Computed values

[DFT (PBEsol)] orthorhombic Ba1 La1 N1 S1 (Pca21): energy of formation = -1.66 eV/atom